First-principles data

When Ge3Sn3N8 (No. 146) is calculated with PET-OMat-S (machine-learned potential) (remark: without LO-TO splitting), the maximum zone-center phonon frequency (no LO-TO splitting) is 780 cm^-1.